In₄NiSr (Cmcm, no. 63), r²SCAN geometry, a < c < b setting; r²SCAN+SOC; average Fermi velocity 8.00 ×10⁵ m/s
isolated neutral In–W atom pair, lowest electronic state found, relative to the separated-atom limit; scalar-relativistic Hartree-Fock (remark: not checked against measurements); interatomic potential at 0.9 Å 440.5 eV; interatomic potential at 1 Å 277.8 eV
clean Ta-terminated θ-TaN(0001) surface with an adsorbed Ru_4 cluster, unreacted adsorbed state; RPBE (remark: the same calculation in r2SCAN+rVV10 missed its lab check; a larger cell may hold a lower, longer shape); energy of the heaped or upright form less the flat-lying form 3.09 eV
Tc + Tc system (two neutral atoms in free space), lowest electronic state found, head-on collision, vs. center-of-mass energy; scalar-relativistic PBE0 (remark: not checked against measurements); distance of closest approach at 1 eV 1.627 angstrom; distance of closest approach at 3 eV 1.575 angstrom; distance of closest approach at 10 eV 1.468 angstrom; distance of closest approach at 30 eV 1.318 angstrom; distance of closest approach at 100 eV 1.108 angstrom; distance of closest approach at 300 eV 0.902 angstrom
Si0.5Ge0.5(100)-(2×1), with one H on each dimer atom, etch step (*Ge)2(*SiH)GeF + HF(g) + H2O(g) → (*Ge)(*SiH)GeF2 + *GeH + H2O(g) (HF breaking the Ge-Ge back bond, with H2O as the proton's relay), 1.22 nm² cell; transition-state theory on HSE06-D3(BJ)//r²SCAN+rVV10 (remark: r2SCAN+rVV10 missed its lab check on barriers; one random arrangement of the alloy); log10 of the surface reaction rate constant in s⁻¹ at 25 °C, from the adsorbed state -16.3; log10 of the surface reaction rate constant in s⁻¹ at 250 °C, from the adsorbed state -4.3; log10 of the surface reaction rate constant in s⁻¹ at 600 °C, from the adsorbed state 2.1
Zr at the fcc Cu Σ13 (320)[001] symmetric tilt boundary, one Cu atom replaced by solute per 0.69 nm² of GB, 1.7 Å from the boundary plane; DFT (r2SCAN) (remark: this method missed its lab check); segregation energy relative to a substitutional site in bulk Cu (negative = favorable segregation) -0.83 eV
bare Ru(0001), reacted MoOCl4 (split into ClMoO (on Ru) and 3 × Cl (on Ru)), coverage 0.99 per nm²; r²SCAN on r²SCAN+rVV10 geometries (remark: other products may be lower); work function with the adsorbate present 5.16 eV
beta-trisilicon tetranitride (P6₃/m, no. 176), point defect Hf_Si; r²SCAN with HSE06 band edges (remark: spin-orbit coupling matters here, and is left out; less sure for a partly filled d or f shell; a charge may not be stable; an unsure finite-size correction; the carriers may be the host's own; the host's gap may be too narrow); (2-/4-) charge transition level above the VBM 5.59 eV; (2-/4-) charge transition level below the CBM 0.18 eV
surface reaction HCHO* → CH₂* + O* on the Si-terminated MnP-type RhSi(011) surface (axes b < a < c); rev-vdW-DF2 (remark: not checked against measurements); reaction energy with each species adsorbed separately 0.35 eV
H atom transfer from adsorbed AlH₃F to the Al-terminated Al₃Ta(110) surface, leaving AlH₂F*; rev-vdW-DF2 (remark: this method missed its lab check; only an estimate, as no saddle converged; the top lies below the separated reactants or products); forward barrier Ea,fwd, referenced to the adsorbed reactant -0.05 eV
zincblende indium monophosphide, point defect Sr_In, Δμi = 0 for all elements, relative to the elemental phases; hybrid DFT (HSE06) (remark: not checked against measurements); defect formation enthalpy with the Fermi energy at midgap 0.41 eV; thermodynamically stable charge state at EF = E_VBM + Eg/2 -1 e; defect formation energy of the +1 charge state for EF at the valence band edge 0.69 eV; defect formation energy of the 0 charge state for EF at the valence band edge 0.90 eV; defect formation energy of the -1 charge state for EF at the valence band edge 1.12 eV
Ni(CH2CHCH2)Cp + BH₃ → NiHCp + BH₂CH₂CHCH₂ (ligand exchange, gas phase); r²SCAN-D4//ωB97X-D3(BJ) (remark: not checked against measurements); ΔHr(T = 298 K) 112.5 kJ/mol
ZnInGaO4 (R3m), Ge on In's site, ordered model, charge +1, no free-carrier scattering, averaged over directions; r²SCAN + T-matrix and Boltzmann transport (remark: this method missed its lab check on dopants that give free carriers; the defect's scattering is probably a little low; the real, disordered material conducts heat much less well); defect density threshold for 10% suppression of κph at T = 300 K 1.4e+20 cm^-3
diamond cubic elemental silicon (Fd3̄m, no. 227), point defect Tcᵢ, charge 0, spin 1/2, about D2d symmetry, nucleus: Si with 4 Si at 2.35 to 2.39 Å and 1 Tc at 2.74 Å, 2.74 Å from the atom with the most spin, mean of 4 alike; DD-PBE0 on HSE06 geometries (remark: sensitive to the k-mesh; the isotropic part lacks core polarization); ²⁹Si isotropic hyperfine coupling constant 11.7 MHz; silicon-29 dipolar hyperfine coupling constant (A∥ − A_iso)/2 -0.38 MHz
W vacancy in a stack of amorphous HfO2 between W(110) electrodes with 6.2 more O per nm², at interface 1, in the electrode monolayer next to the oxide, with 2 O–defect and 6 W–defect bonds, 8.8×10¹³ cm⁻²; hybrid DFT (HSE06) (remark: one site in one model; includes a wider rearrangement of the stack; only its sign was checked against measurements); Δφbn (positive if EWF rises) -0.08 eV
gas-phase reaction TiCl3(Me-amd) → TiCl2(Me-amd) + Cl, Me-amd: N,N'-dimethylacetamidinato; r²SCAN-D4//PBE0-D3(BJ); BDE at 298 K 358.7 kJ/mol